DFT results

r2SCAN meta-GGA run on triclinic CaMnSiO₄F in No. 2 finished: formation energy per atom = -2.98 eV per atom
DD-RSH-CAM with spin-orbit coupling run on rhombohedral bismuth sesquioxide in No. 167 finished: computed bandgap difference (lowest direct − fundamental, DD-RSH-CAM) = 0.37 eV
r2SCAN meta-GGA run on rhombohedral AlRh₃O₆ in No. 146 finished: net magnetic moment μ = 0.00 μ_B/atom
r2SCAN meta-GGA run on tetragonal La₂MnIrN₄ in No. 142 finished: atomic volume = 14.4 A^3/atom
r2SCAN meta-GGA run on triclinic WMo₂N₆ in No. 2 finished: formation energy per atom = -0.36 eV per atom
derived from G₀W₀@HSE06 run on monoclinic Na₁₁BiSn₄O₁₆ in No. 3, start: HSE06 finished: E_g(G0W0) − E_g(HSE06) = 1.40 eV
r2SCAN meta-GGA run on tetragonal ScPt₄Al in No. 139 finished: atomic volume = 15.3 A^3/atom
r2SCAN+rVV10 run on orthorhombic BiGa₂O₅ in No. 62 finished: net magnetic moment μ = 0.00 μ_B/atom
r2SCAN+rVV10 run on monoclinic Ag₂ZnSb in No. 10 finished: calculated density = 8.60 g cm⁻³, E_compound − E_competing phases = 40 meV/atom, atomisation energy per atom = 2.70 eV per atom, electronic DOS g(E_F) = 0.25 per eV per atom
HSE06+MBD (on r2SCAN+rVV10's structures) run on monoclinic AsSe₂ in No. 4, scheme: MBD, parts: chains finished: inter-chain binding energy per unit length at the HSE06+MBD level = 177 meV/Å
r2SCAN meta-GGA run on triclinic Al₂TaO₅ in No. 2 finished: calculated density = 5.78 g cm⁻³, E_compound − E_competing phases = 108 meV/atom, atomisation energy per atom = 6.73 eV per atom
r2SCAN meta-GGA run on orthorhombic Cr₂FeP₃ in No. 62 finished: shear modulus of elasticity = 109 GPa, modulus of elasticity = 248 GPa